When VGeS4 (I41md) is calculated with r²SCAN+D3(BJ), the average DOS within approximately ±0.4 eV of the Fermi level is 0.435 states/eV per atom.
When SnPbGe4 (Cm) is calculated with r²SCAN, the average DOS within approximately ±0.4 eV of the Fermi level is 0.141 states/eV per atom, the maximum zone-centre phonon frequency ω_max of the modelled cell is 271.8 cm-1 and the alloy formation enthalpy from the Imma parent compounds SnGe2 and PbGe2 is 11.50 meV atom⁻¹.
When Mg4Sc4ZnCu (Cmmm) is calculated with LDA, the average DOS within approximately ±0.4 eV of the Fermi level is 0.978 states/eV per atom.
When Ti5VC3N3 (P3m1) is calculated with r²SCAN, the average DOS within approximately ±0.4 eV of the Fermi level is 0.355 states/eV per atom.
When MnPd (CuAuI type, P4/mmm) is measured, the ordered moment is 4.4 μB (for Mn, 298 K, neutron diffraction). We ran TM on L10 MnPd (P4/mmm) and found that its average DOS within approximately ±0.4 eV of the Fermi level is 0.504 states/eV per atom and its highest spin moment of any atom is 3.891 Bohr magnetons.
We ran LDA on VCuPd2 (P4/mmm) and found that its average DOS within approximately ±0.4 eV of the Fermi level is 0.832 states/eV per atom.
When RhCdIn (Imma) is calculated with r²SCAN+rVV10, the average DOS within approximately ±0.4 eV of the Fermi level is 0.333 states/eV per atom and the alloy formation enthalpy from the I4/mcm parent compounds RhIn2 and RhCd2 is -54.01 meV atom⁻¹.
We ran vdW-DF-cx on TiRuFeAl (I-4m2) and found that its average DOS within approximately ±0.4 eV of the Fermi level is 0.954 states/eV per atom, its electron spin polarization in an energy window around EF is -40.10 % and its highest spin moment of any atom is 0.714 Bohr magnetons.